Simulation summary

compound	symmetry	system	theory	result
Ac2MgSiN4	I-4	-	r²SCAN+rVV10	net magnetic moment μ 0.00 μB/atom
Ba₂PdO₃	Immm	(001) face	r²SCAN+rVV10	surface energy per unit area 0.66 J/m2
Li₂CO₃·H₂O	P2₁/c	-	HSE06+D3	calculated Eg 7.46 eV
AlB2-type ScB₂	-	-	RPA on RPBE's orbitals, for r²SCAN's lowest face	E_surf (RPA) 2.60 J/m2